cubic PtBe₂ in Fd3̄m, No. 227 was studied in DFT-PBE, where its calculated band gap equals 0.00 eV.
monoclinic NaTaTe₂ in P2₁/m, No. 11 was studied in r2SCAN+rVV10, where its calculated band gap equals 0.00 eV.
Within r2SCAN+rVV10, Ba2SbH in R-3m is found to have a calculated band gap of 1.54 eV.
Li3LaSb2 in P-3m1 was studied in DFT-r2SCAN, where its calculated band gap equals 0.46 eV.